Computed values

[r2SCAN+rVV10//rev-vdW-DF2] CH2C(C)CH on Ru(10-15) (remark: the same calculation in rev-vdW-DF2 missed its lab check): formation energy (against CH4(g) and H2(g)) = 3.69 eV
[r2SCAN+rVV10//rev-vdW-DF2] SiF3 on Mo(111) (remark: the same calculation in rev-vdW-DF2 missed its lab check): formation energy (against HF(g), SiH4(g) and H2(g)) = -6.20 eV
[DFT-r2SCAN] interstitial Cl in amorphous InGaZnO4, at a site where it rests at charge -1 as a chloride ion, with Cl bonded to In at 2.58 Å, Fermi level at the conduction band minimum, against ½Cl2 (remark: a learned potential made the glass; not checked against measurements; one site in one model): formation energy (charge -1) = -1.48 eV
[rev-vdW-DF2] atomic Si on Si-precovered Rh(111) (9.9 Si/nm²), 1.01 nm² of surface per periodic cell (remark: this method missed its lab check on clean surfaces): formation energy (against SiH4(g) and H2(g)) = -0.65 eV, change in adsorption energy from the clean surface (positive if weaker) = 0.84 eV
[optB88-vdW//rev-vdW-DF2] CH3N(CH)CH3 on Ir(111) (remark: the same calculation in rev-vdW-DF2 missed its lab check): formation energy (against CH4(g), NH3(g) and H2(g)) = 1.68 eV